DFT results

Within r²SCAN+rVV10, the reaction N-H* + N-Ta(NMe2)4* → (N)2Ta(NMe2)3* + HNMe2 (later ligand exchange; following N-H* + Ta(NMe2)5 → N-Ta(NMe2)4* + HNMe2; the grafted Ta is bonded to one NH of the surface) on NH2/NH-terminated β-Si3N4(0001) (6.0 and 6.0 nm⁻², respectively) (1.50 nm² cell) (remark: this method missed its lab check on barriers; may be largely strain) is found to have an activation barrier of 1.44 eV and a reverse barrier (from the adsorbed products) of 0.77 eV.

Y migration by the vacancy mechanism in Ti2AlC (P63/mmc) (on Al's site, paired with a vacancy of Al) was studied in PBEsol on r²SCAN geometries (remark: not checked against measurements; activation energies built on it missed their lab check), where its migration barrier (within the (001) plane) equals 0.84 eV and its top of the highest hop in which the guest moves (above the lowest guest-vacancy pair) equals 0.37 eV.

Within HSE06 on r²SCAN+rVV10 geometries, cubic zinc-blende AlN with 8.33% of the cations substituted by Be and 8.33% by Sn (stress-free, one quasi-random Al40Be4Sn4N48 cell) (remark: not checked against measurements) is found to have an energy relative to the wurtzite phase of 25.5 meV per formula unit.

The (Vac_Ga + Te_P) complex in zinc-blende GaP (charge +1, spin 3/2, about C3v symmetry, nucleus: Ga with 3 P at 2.34 to 2.35 Å and 1 Te at 2.68 Å, 4.58 Å from the atom with the most spin, mean of 3 alike) was studied in PBEsol on HSE06 geometries (remark: the ground state is unsure; not a gapped ground state in this method), where its net spin on the atom (in its Voronoi cell) equals 0.030 electrons.

the gas-phase protonolysis TS for MoI4 + HCl → MoClI3 + HI (triplet path) was studied in ωB97X-D3(BJ), where its Mo-I distance (breaking bond) equals 2.77 Å, its Mo-I Mayer bond order (breaking bond) equals 0.76, its H-Cl distance (breaking bond) equals 1.46 Å, its H-Cl Mayer bond order (breaking bond) equals 0.57, its Mo-Cl distance (forming bond) equals 2.42 Å and its Mo-Cl Mayer bond order (forming bond) equals 0.67.

the surface reaction SiH2Br2(a) → SiH2Br(a) + Br(a) on the Si termination of HfSi(210) (unit cell axes b < c < a) was studied in r²SCAN+rVV10//rev-vdW-DF2 (remark: the same calculation in rev-vdW-DF2 missed its lab check; it probably has a faster way to split), where its activation barrier from the adsorbed reactant equals 0.20 eV and its energy of the transition state relative to the gas-phase reactant equals -1.86 eV.

The reaction AlCl3(CH3CN)* + 3 H* (on O) → Al vacancy holding 3 H + AlCl3(CH3CN)(g) at a top Al atom (originally bonded to 3 O) on clean α-Al2O3(0001) surface (1.37 nm² cell) was studied in HSE06-D3(BJ)//r²SCAN+rVV10 (remark: not checked against measurements; a state may be metastable), where its desorption energy of the etch product equals 3.15 eV.

Within ωB97M-V/SMD//B3LYP-D4, the second intermediate in the aqueous cleavage of the Si-N bond of SiF3-N(SiH3)2 (a cluster model of silicon nitride) by HF2⁻ (4 further explicit waters, etchant at 1 mol/L, associative path; at this point: adduct) is found to have a Si-N Wiberg bond order (bond to the leaving group) of 0.58, an intrinsic atomic orbital charge on the central Si of 1.94 e and an intrinsic atomic orbital charge on the leaving N of -1.33 e.

An In atom (with a share of the trapped electrons; neighbours O at 2.14, 2.16, 2.21 and 2.62 Å; nearest metal Zn at 2.65 Å; 3.39 Å from the defect) at interstitial H (charge -1; as a hydroxyl; nearest metals Zn at 2.4 Å, Zn at 2.6 Å, In at 2.7 Å, In at 2.8 Å and In at 2.8 Å) in indium zinc oxide (amorphous, 2 In per 1 Zn) was studied in HSE06 on r²SCAN geometries (remark: such values missed their lab check, which had only other elements; a learned potential made the glass; it may ionize in a larger cell; metals trap two of the electrons, and in HSE06 such forms are almost never as stable as charge +1), where its quadrupole coupling C_Q of ¹¹⁵In equals -346 MHz and its field-gradient asymmetry η equals 0.66.

Within RPBE on r²SCAN geometries, the point defect Ag_Si in NiSi2 (Fm-3m, No. 225) (rich limits set by the pure elements or spontaneous vacancies, ignoring other compounds) (remark: not checked against measurements) is found to have a solution energy (Ni-rich, Ag from bulk Ag) of 0.05 eV and a solution energy (Si-rich, Ag from bulk Ag) of 0.52 eV.

The band of the symmetric Si-Cl stretch of Cl bonded to Si (one mode per cell) at the reacting site before the step O-SiHCl2* + H2O → O-SiHCl(OH)* + HCl (earlier: SiHCl3 binds at O-H and loses Cl as HCl) on amorphous SiO2 with 4.1 OH per nm² (1.5 nm² cell) was studied in rev-vdW-DF2 (remark: not checked against measurements; one small patch, and a learned potential made the glass; less sure, as it couples to atoms that were held), where its infrared intensity (per cell, field normal to the surface) equals 0.0 km/mol.

Within rev-vdW-DF2, the reaction Ir(acac)* + H* → Ir* + Hacac* on Ir(100) (Hacac: acetylacetone (enol), acac: acetylacetonate) (remark: this method puts whole depositions too far uphill) is found to have a reaction energy (each species adsorbed separately) of 0.21 eV.

Within ωB97M-V//ωB97X-D3(BJ), the gas-phase oxygen atom transfer reaction CoCl2 + N2O → CoOCl2 + N2 (remark: this method missed its lab check on transition metals' reaction enthalpies) is found to have a reaction enthalpy at 298 K of 50.7 kJ/mol, a Gibbs energy of reaction at 100 °C and 1 bar of 43.6 kJ/mol, a Gibbs energy of reaction at 200 °C and 1 bar of 41.3 kJ/mol, a Gibbs energy of reaction at 300 °C and 1 bar of 38.9 kJ/mol and a Gibbs energy of reaction at 400 °C and 1 bar of 36.4 kJ/mol.

Within r2SCAN, the (N_i + Ti_Hf) complex in baddeleyite-type HfO2 (charge +2, C1 symmetry, local vibrational mode: the highest of 2) (remark: its lab check passed, but had no case like this) is found to have a harmonic wavenumber of 1097 cm-1 and a harmonic wavenumber (¹⁵N in place of ¹⁴N at the defect's N) of 1075 cm-1.

An isolated [100] nanowire with a diameter of 0.48 nm, made of OsAl (Pm-3m, No. 221) (4 atoms per repeat, as Al2Os2) was studied in RPBE on rescaled r²SCAN geometries (remark: this method missed its lab check on elements' work functions), where its work function equals 4.06 eV.

Within r2SCAN, an O atom (neighbours Ga at 1.82 Å (which has 4 O), Ga at 1.94 Å (5 O), Ga at 1.96 Å (5 O); 2.17 Å from the defect) at an O vacancy (charge +2; the missing O was bonded to 2 In and 1 Ga; nearest metals Ga at 2.1 Å, In at 2.2 Å, In at 2.4 Å, Ga at 2.9 Å and Ga at 3.4 Å) in indium gallium oxide (amorphous, 1 In per 2 Ga) (remark: not checked against measurements; a learned potential made the glass; without the cell's charged background, about 0.2 eV higher per unit of positive charge; with the core hole its sign may differ) is found to have an initial-state O 1s binding-energy shift (relative to its element's mean in the defect-free film) of 0.10 eV and an initial-state O 1s binding-energy shift (relative to the same atom without the defect) of 0.38 eV.

AlSb (F-43m) with Se on 3.12% of the Sb sites (5.4×10²⁰ cm⁻³) (periodic array of neutral dopants, at the undoped r2SCAN+rVV10 lattice, no spin-orbit coupling) was studied in LAK on r²SCAN geometries (remark: not checked against measurements; its carriers are neither clearly free nor bound), where its shift of the valence band edge on doping (aligned at the host's cores) equals -0.057 eV, its spectral weight kept by the valence band edge equals 97 % and its share of the valence band edge on Se equals 0.8 %.

Within DD-PBE0 on HSE06 geometries, the (Ga_Zr + Cl_O) complex in monoclinic ZrO2 (charge +1, spin 1/2, on the O site with 3 Zr at a mean 2.09 Å, about C1 symmetry) (remark: this charge is never the stable one) is found to have a net spin on all the Cl atoms of 0.02 electrons, a net spin on all the Ga atoms of 0.00 electrons, a net spin on all the O atoms of 1.02 electrons and a net spin on all the Zr atoms of -0.03 electrons.

The (Mn_i + B_Si) complex in diamond cubic Si (Fd-3m, No. 227) (net spin 5 μB at charge +1 and 4 μB at charge 0) was studied in HSE06, where its mass-weighted displacement ΔQ between the charge states (+1/0) equals 0.92 amu^½ Å and its largest displacement of an atom between the charge states (+1/0) equals 0.06 Å.

tetragonal P42/nmc HfO2 co-doped with La on 6.25% of cation sites and H on 3.12% of anion sites (stress-free, one quasi-random Hf30La2O62H2 cell) was studied in HSE06 on r²SCAN+rVV10 geometries (remark: not checked against measurements; the tetragonal cell is distorted, and is tetragonal only on average), where its highest filled level relative to the polar Pca21 phase's (aligned at the anions) equals 0.40 eV and its lowest empty level relative to the polar Pca21 phase's (aligned at the anions) equals 0.24 eV.

Within HSE06, the point defect Fe_Sn in tetragonal rutile SnO2 (in its lowest form at each charge) (remark: the supercell may bias an open shell's anisotropy; not checked against measurements) is found to have a transition level above the valence band top at a hydrostatic volume change of -1.5% (0/-1) of 1.042 eV, a transition level above the valence band top at a hydrostatic volume change of +1.5% (0/-1) of 0.921 eV, a transition level above the valence band top at +2% biaxial strain in the (001) plane (0/-1) of 1.012 eV, a transition level above the valence band top at -1% strain under uniaxial stress along [100] (0/-1) of 0.980 eV and a transition level above the valence band top at +1% strain under uniaxial stress along [100] (0/-1) of 0.983 eV.

A C atom (bonded to 6 Ti at 2.07 to 2.12 Å; 2.9 Å from the defect's centre; 2.0 Å into the electrode from the electrode's outer plane) at interstitial H (4.0 Å into the electrode from the electrode's outer plane) in a stack of amorphous HfO2 between Ti3AlC(001) electrodes was studied in PBEsol ΔSCF on r²SCAN geometries (remark: atoms' shifts narrowly missed their lab check; one small model of the interface; the stack's own moments are left out), where its core-level C 1s binding energy (from the Fermi level, calibrated to one measured line) equals 282.52 eV, its core-level C 1s binding-energy shift (relative to the mean line inside the electrode without the defect) equals 0.07 eV, its initial-state part of the C 1s shift (relative to the mean line inside the electrode without the defect) equals 0.08 eV and its final-state (screening) part of the C 1s shift (relative to the mean line inside the electrode without the defect) equals -0.01 eV.

Ga-doped monoclinic Hf0.5Zr0.5O2 (P21/c) with Ga on 12.5% of cation sites and charge-compensating vacancies on 3.12% of O sites (clamped to the polar phase's (001) plane at +2% biaxial strain, in its own lowest orientation, one quasi-random Hf14Zr14Ga4O62 cell) was studied in HSE06 on r²SCAN+rVV10 geometries (remark: not checked against measurements; the polar phase is strongly distorted), where its energy relative to the polar Pca21 film equals -79.1 meV per formula unit.

Within r²SCAN+rVV10, the band of the symmetric W-F stretch of F bonded to Ru and W (one mode per cell) at the reacting site after the step WF5* → WF4* + F* (earlier: WF6 dissociates at its bond to F) on clean (0001) surface of ruthenium (1.0 nm² cell) (remark: the product may have lower forms) is found to have a mean length of the stretching bonds of 1.936 Å and a Cartesian force constant between the bond's two atoms (along the bond) of 15.7 eV/Å².